Hf$_{2}$ON$_{2}$ (R-3m, no. 166)
functional: derived from evGW0 from r2SCAN and from G0W0@r2SCAN
widening by evGW0 of the gap by G0W0: 0.13 eV